First-principles data

a-AlTaLaOx (Al:Ta:La = 35:35:30); DFT (r2SCAN) (remark: a learned potential made the glass); formation energy: -3.283 eV/atom
a-SiYAlOx (Si:Y:Al = 37:36:27); DFT (r2SCAN) (remark: a learned potential made the glass); formation energy: -3.304 eV/atom
a-Ge–Si–S (36 at.% Ge, 19 at.% Si and 45 at.% S); r2SCAN+D3 (remark: a learned potential made the glass); formation energy: -0.240 eV/atom
a-Ge–As–Se (19 at.% Ge, 31 at.% As and 50 at.% Se); r2SCAN+D3 (remark: a learned potential made the glass); formation energy: -0.0803 eV/atom
a-Ge–As–S (13 at.% Ge, 24 at.% As and 63 at.% S); r2SCAN+D3 (remark: a learned potential made the glass); formation energy: -0.153 eV/atom
amorphous Si93La7 oxynitride with 16% N; DFT (r2SCAN) (remark: a learned potential made the glass); formation energy: -2.618 eV/atom
a-Si–Sb–S (14 at.% Si, 14 at.% Sb and 72 at.% S); r2SCAN+D3 (remark: a learned potential made the glass); formation energy: -0.324 eV/atom
a-AlSrTaSiOx (Al:Sr:Ta:Si = 35:31:20:14); DFT (r2SCAN) (remark: a learned potential made the glass); formation energy: -3.166 eV/atom
a-Ga–As–Se (11.5 at.% Ga, 24 at.% As and 64.5 at.% Se); r2SCAN+D3 (remark: a learned potential made the glass); formation energy: -0.172 eV/atom